With DFT-PBEsol, we obtain for ScBN2 (Pna21) (at 5 GPa) an enthalpy with the P3m1 phase taken as zero of -501.4 meV/atom.